According to HSE06 hybrid DFT, Ta12MoO33 (C2) has a computed minimum vertical gap between the valence and conduction bands of 4.17 eV, a computed band-gap energy (incl. SOC) of 3.80 eV, a density of 7.32 g/cm³ and a formation energy with respect to competing phases of -19 meV per atom.